Computed values

Calculations on the aqueous cleavage of the Si-B bond of SiH2(OH)-BH3⁻ (a cluster model of boron-doped silicon) by water (helped by H3PO4) (3 further explicit waters, etchant at 1 mol/L, direct path with no adduct) with ωB97M-V/SMD//B3LYP-D4 (remark: this method missed its lab check) yield a ΔG_RC relative to isolated reactants (T = 25 °C) of 14.7 kJ mol⁻¹, a relative Gibbs free energy of transition state 1 (H transfer, 25 °C, separated reactants = 0) of 79.8 kJ mol⁻¹, a free energy ΔG_int at 25 °C of the reaction intermediate prior to bond scission relative to the free reactants of 15.6 kJ mol⁻¹, a ΔG of TS2 relative to the separated reactants (Si–O formation and Si–B cleavage, 25 °C) of 24.4 kJ mol⁻¹ and a product-complex free energy at 25 °C, referenced to the free reactants of -66.2 kJ mol⁻¹. With r2SCAN+rVV10, we obtain for an Al atom (bonded to 3 O, and to O of the surface) of intact adsorbed Al(OMe)3 on hydroxylated α-Al2O3(0001) surface with 15.3 bridging OH groups per nm² (coverage 0.73 × 10¹⁴ cm⁻²) a shortest Al-O bond distance of 1.73 Å, a largest bonded Al–O distance of 1.74 Å, a length of the Al-O bond to the substrate of 1.83 Å and a vertical distance above the highest heavy atom of the adsorbate-free surface of 1.9 Å. With rev-vdW-DF2, we obtain for atomic S on the Rh(100) surface (1.7 S atoms/nm², most stable site) a largest host-lattice atomic displacement u_max of 0.06 Å and an energy cost of distorting the host lattice of 0.08 eV. Calculations on the reactant complex of the gas-phase oxidative addition Rh(MeCp) + PH3 → RhH(MeCp)(PH2) (in the S = 1 spin state) with ωB97X-D3(BJ) yield a P–H distance (bond broken in the reaction) of 1.41 Å, a P-H Mayer bond order (bond broken by the reaction) of 0.94, a Rh-P internuclear distance for the bond formed in going from reactants to products of 2.25 Å, a MBO of the Rh–P bond that forms in the reaction of 0.87, a Rh-H internuclear distance for the bond formed in going from reactants to products of 3.14 Å and a MBO of the Rh–H bond that forms in the reaction of 0.00. With RPBE on r2SCAN geometries, we obtain for substitutional Pd on the Ta site in amorphous Ta4N (mean across local environments, one per site) (remark: not checked against measurements; a learned potential made the glass) a substitutional energy with respect to bulk palladium and bulk tantalum of 0.31 eV. Calculations on a zinc atom occupying a gallium lattice site neighboring a titanium atom occupying a gallium lattice site in monoclinic gallium(III) oxide (charge +1, spin 1/2, on the Ga site with 4 O at a mean 1.84 Å and the Ga site with 6 O at a mean 2.00 Å, about C1 symmetry, nucleus: Ti with 6 O at 1.81 to 2.14 Å, part of the defect, 4.65 Å from the atom with the most spin) with PBEsol on HSE06 geometries yield a site spin magnetisation (Voronoi-cell integration) of 0.000 electrons. Calculations on a surface Ru atom (bonded to 9 Ru, and to 2 C of the adsorbate; level with the adsorbate-free surface's top heavy atom) beside intact adsorbed HfCp2Me2 on pristine Ru(0001) (coverage 0.99 × 10¹⁴ cm⁻²) with RPBE ΔSCF on r2SCAN+rVV10 geometries (remark: its lab check passed, but had no case like this; partly dissociated, with a bond stretched by over 18%) yield an E_B(Ru 3d5/2) (E_F = 0, calibrated to one experimental line) of 279.78 eV and a Ru 3d5/2 binding energy shift relative to the substrate peak of -0.21 eV. Calculations on a boron interstitial defect in NbC (niobium monocarbide) (No. 225) (p(B2H6) = p(H2) = 1 bar, assuming no compound formation) with RPBE on rescaled r2SCAN geometries (remark: not checked against measurements; the defect's cell may have distorted, which slightly raises its energy) yield a log₁₀ solubility of B (B/host atomic ratio) at 100 °C of -35.9, a log₁₀ solubility of B (B/host atomic ratio) at 400 °C of -17.4 and a log₁₀ solubility of B (B/host atomic ratio) at 800 °C of -8.8. With PBE0-D3(BJ)//ωB97X-D3(BJ), we obtain for the gas-phase dissociation SbMe2(OiPr) → SbMe(OiPr) + CH3 (remark: not checked against measurements) a bond dissociation energy D_0 of 2.45 eV. With LDA on r2SCAN+rVV10 geometries, we obtain for (001)-oriented polar orthorhombic Hf0.5Zr0.5O2 (space group Pca2_1) between short-circuited (110)-oriented tungsten electrodes (8 cation planes, ordered alloy, bcc W strained to the film, abrupt single-domain model, polarization relative to cubic fluorite, pointing from bottom to top, one extra O atom between cation planes 4 and 5 from the bottom, one per 79 Å², neutral cell) (remark: not checked against measurements) an E_f of the added O vs. O2 at 0 K (uncorrected) of 0.90 eV. With PBEsol, we obtain for the band of the antisymmetric Ga-Cl stretch of Cl bonded to Ga (one mode per cell) at the reacting site after the step GaCl3(g) → GaCl2* + Cl* (at two bonded surface atoms (bare Si and bare Si)) on (110)-oriented silicon with hydrogen surface termination outside the reaction site (1.3 nm² per periodic cell) (remark: not checked against measurements; the product may have lower forms; rough, from few k-points) an absolute IR intensity A per cell (E ∥ surface, both directions summed) of 110 km/mol. With r2SCAN, we obtain for cation-codoped polar orthorhombic ZrO2 containing La (12.5% of cation sites) and W (6.25% of cation sites) (zero external stress, random alloy modelled by one Zr26La4W2O64 SQS) a direction-averaged clamped-strain static permittivity of 31.2, a static dielectric constant along the long a axis at fixed strain of 23.6, a static dielectric constant along b at fixed strain of 35.8 and a static relative permittivity ε_r along the polar c-axis at constant strain of 34.1. Calculations on the gas-phase dissociative ionization e⁻ + SbMe2(tBu) → SbMe2⁺ + tBu + 2 e⁻ with r2SCAN-D4//ωB97X-D3(BJ) (remark: not checked against measurements) yield a thermodynamic threshold energy at 0 K of 9.46 eV. Calculations on a silicon atom occupying a boron lattice site neighboring a beryllium atom occupying a boron lattice site in c-boron nitride (ground-state structure at each charge state q) with r2SCAN (remark: not checked against measurements) yield a minimum principal component of the elastic dipole tensor for q = 0 (positive = expansive) of 20.6 eV, an intermediate principal elastic dipole component, charge 0 (sign convention: positive = expansive) of 22.5 eV and a largest eigenvalue of the defect force-dipole tensor at charge 0 (positive when the defect expands the lattice) of 23.7 eV. With ωB97X-D3(BJ), we obtain for gaseous SbMe2(NEtMe)⁺ (doublet, cation of: (ethylmethylamido)dimethylantimony) a Hirshfeld partial charge on antimony of 0.50 e, a sum of Hirshfeld atomic charges within each CH3 ligand of 0.01 e, a NMeEt ligand charge (Hirshfeld) of 0.47 e, a Hirshfeld ρ_s(Sb) of 0.08, a sum of Hirshfeld atomic spin populations within each CH3 ligand of 0.02 and a Hirshfeld spin population of the ethylmethylamido group of 0.86. With rev-vdW-DF2//r2SCAN+rVV10, we obtain for the etch step (*Ge)3GeH + Br(g) → (*Ge)3Ge• + HBr(g) (Br• taking H) on Ge(111), with one H on each top Ge atom (1.25 nm² cell) (remark: not checked against measurements; without the halogen atom's spin-orbit coupling) an energy of reaction for infinitely separated reactants and products of -0.90 eV and an E(adsorbed products) − E(separated reactants) of -1.18 eV. With optB88-vdW//rev-vdW-DF2, we obtain for the splitting of surface-bound Ni(CH2CHCH2)2 into surface-bound Ni(CH2CHCH2)(CH2CHCH) and H on the Al/Ni-terminated (110) face of NiAl already carrying 2.1 CH2CHCH2 adsorbates per square nanometer (slab cell with a surface area of 0.94 nm²) (remark: the same calculation in rev-vdW-DF2 missed its lab check on clean surfaces' barriers; it binds differently on the clean surface) a transition-state energy relative to that on the clean surface, both referenced to the gas phase of 0.05 eV. Calculations on the band of the umbrella of CH3 bonded to Si (3 modes per cell) at the reacting site after the step O-H* + SiMe3(NMe2) → O-SiMe3* + HNMe2 on β-Si3N4(0001) surface terminated with 6.0 OH and 6.0 NH per nm² (1.5 nm² per periodic cell) with r2SCAN+rVV10 (remark: such values missed their lab check in r2SCAN+rVV10; the product may have lower forms) yield an intensity-weighted average harmonic wavenumber of 1277 cm-1 and a harmonic frequency with H replaced by D of 1015 cm-1. With r2SCAN, we obtain for an O atom (bonded to 3 Ga; 2.73 Å from the defect) at an O vacancy (charge 0; the missing O was bonded to 3 Ga; nearest metals Ga at 1.5 Å, Ga at 1.6 Å, Ga at 2.1 Å, Ga at 3.6 Å and Ga at 3.7 Å) in a-Ga-Zn-O (cation ratio Ga:Zn = 5:1) (remark: such values missed their lab check; a learned potential made the glass) a ¹⁷O quadrupolar coupling constant C_Q of 5.42 MHz and a η (EFG) of 0.68. With r2SCAN on HSE06 geometries, we obtain for a titanium atom occupying a hafnium lattice site in HfSiO4 (hafnium orthosilicate) (No. 141) (charge -2, spin 1, about Cs symmetry, nucleus: Ti with 8 O at 2.12 to 2.71 Å, part of the defect and with the most spin) a site spin magnetisation (Voronoi-cell integration) of 1.691 electrons. With r2SCAN ΔSCF on r2SCAN+rVV10 geometries, we obtain for a surface O atom (bonded to Si, and to Al of the adsorbate; 0.7 Å below the adsorbate-free surface's top heavy atom; one of 2 alike) beside the adsorbed product of the step O-H* + (O)2AlMe* → (O)3Al* + CH4 (earlier: AlMe3 monomer binds at O-H and loses Me as CH4, then the grafted group loses Me as CH4 to another O-H) on amorphous SiO2 surface at a coverage of 4.1 OH per nm² (coverage 0.69 × 10¹⁴ cm⁻²) (remark: its lab check passed, but had no case like this; one small patch, and a learned potential made the glass; the surface is metastable, as it has a lower form; the product may have lower forms) a binding energy E_b of the oxygen 1s level with respect to the vacuum level of the surface without adsorbates (calibrated to one measured line) of 537.95 eV, an O 1s binding energy shift relative to the substrate peak of -0.25 eV, an O 1s core-level shift excluding final-state screening, relative to the same line of the substrate of -0.25 eV and a final-state component of the O 1s CLS (referenced to the substrate line) of 0.00 eV. With HSE06 ΔSCF on r2SCAN+rVV10 geometries, we obtain for an F atom (bonded to C; F-C 1.34 Å; one of 6 alike) of intact adsorbed octafluorocyclobutane on bare AlN(10-10) (coverage 1.08 per nm²) (remark: its lab check passed, but had no case like this; less sure, as electrons probably drifted into a level that the hole pulls down) a binding energy E_b of the fluorine 1s level with respect to the vacuum level of the surface without adsorbates (calibrated to one measured line) of 694.25 eV. With PBE0-D3(BJ) on r2SCAN+rVV10 geometries, we obtain for the reaction Ca-O + NH3 → Ca-NH2 + H-O of one molecule with one Ca-O bond in non-crystalline CaMgSi2O6 (one 2.44 Å bond taken as typical, Ca (attacked, 5 O neighbours) and O (leaving, 1 Si, 1 Mg and 2 Ca neighbours at 90°, 95° and 123° to the bond)) (remark: not checked against measurements; a learned potential made the glass; the search is unsure in glasses with a metal) an E(pre-reaction complex) − E(empty glass) − E(free molecule) of 0.28 eV. With PBE0-D3(BJ)//ωB97X-D3(BJ), we obtain for the gas-phase reaction of Sn(N(CH3)2)4 with SiH4 to form Sn(N(CH3)2)3(SiH3) and HN(CH3)2 (remark: not checked against measurements) an activation enthalpy ΔH‡ at 298 K for the singlet pathway from isolated reactants of 89.5 kJ mol⁻¹. Calculations on an O atom (bonded to 1 In, 2 Ga and 1 Zn; 2.54 Å from the defect) at interstitial H (charge -1; as H on metal; nearest metals Ga at 1.6 Å, Zn at 1.8 Å, Ga at 3.1 Å, In at 3.2 Å and Ga at 3.3 Å) in a-InGaZnO (In:Ga:Zn = 1:3:2) with LAK on r2SCAN geometries (remark: such values missed their lab check; a learned potential made the glass; usually not the lowest form at this charge) yield a ¹⁷O quadrupolar coupling constant C_Q of 1.35 MHz. Calculations on the (0 1 -1 10) surface of Co (P63/mmc) (unreconstructed, vicinal to (0001)) with r2SCAN+rVV10 on rescaled PBEsol geometries (remark: not checked against measurements) yield a work function φ of 4.8 eV. Calculations on an O atom (of a hydroxyl; neighbours Zn at 1.96 Å (which has 5 O), Zn at 2.11 Å (5 O), In at 2.26 Å (5 O); H at 0.974 Å; 0.97 Å from the defect) at interstitial H (charge +1; as a hydroxyl; nearest metals Zn at 2.3 Å, Zn at 2.4 Å, In at 2.5 Å, Ga at 2.7 Å and Ga at 3.4 Å) in amorphous InGaZnO4 of low density (5.53 g/cm³) (1 eV broadening, energy scale calibrated to ZnO's measured peak) with LAK with a full core hole on r2SCAN geometries (remark: such values missed their lab check; a learned potential made the glass) yield a X-ray absorption onset E_onset at the O K edge (0.25 Mb criterion) of 533.83 eV, an E_centroid (O K-edge XAS, 528–548 eV) of 539.32 eV, an O K-edge XAS peak position (1st of 2 peaks) of 536.8 eV and an E_peak (O K-edge XAS, 2nd of 2 peaks) of 539.6 eV. With HSE06 on r2SCAN geometries, we obtain for an O atom (bonded to 4 In at 2.06 to 2.42 Å) in amorphous In-Ga oxide (In:Ga = 2:1) (defect-free, quenched sample 8) (remark: such values missed their lab check; a learned potential made the glass; the sign means little, as η is near 1) a ¹⁷O quadrupolar coupling constant C_Q of 2.36 MHz. Calculations on Hf segregated at the Σ5 (210)[001] symmetric tilt grain boundary in fcc Cu (solute concentration at the boundary of 1 atom/0.86 nm²) with RPBE (remark: the same calculation in r2SCAN missed its lab check) yield an E_seg at the most favorable segregation site, relative to a substitutional site in bulk Cu (negative if bound) of -0.75 eV. With rev-vdW-DF2, we obtain for the reaction N2* → 2 N* on Al-terminated D023-ZrAl3(110) (remark: this method missed its lab check) an activation energy from the adsorbed reactant of 0.29 eV and an E_TS − E(gas-phase reactant) of -0.46 eV. Calculations on an O atom (in C2H6GaO; bonded to H and Ga; accepting an H bond from O) of the adsorbed product of the step O-GaEt2* + H2O → O-GaEt(OH)* + C2H6 (earlier: GaEt3 binds at O-H and loses Et as C2H6) on hydroxylated bixbyite In2O3(111), with 3.4 bridging OH per nm² (coverage 0.56 per nm²) with HSE06 ΔSCF on r2SCAN+rVV10 geometries (remark: not checked against measurements; the product may have lower forms) yield an E_B(O 1s) − E_B(O 1s of O bonded to 2 H in gas-phase H2O) of -3.92 eV. With HSE06 on r2SCAN geometries, we obtain for an O atom (bonded to 2 Ga; to 1 In and 2 Ga without the defect; 1.55 Å from the defect) at interstitial H (charge -1; as a hydroxyl; nearest metals Ga at 2.4 Å, Ga at 2.5 Å, Ga at 2.5 Å, In at 2.9 Å and Ga at 3.2 Å) in a-In-Ga-O (cation ratio In:Ga = 1:2) (remark: such values missed their lab check; a learned potential made the glass; metals trap two of the electrons, and in HSE06 such forms are almost never as stable as charge +1) a ¹⁷O quadrupolar coupling constant C_Q of 4.39 MHz.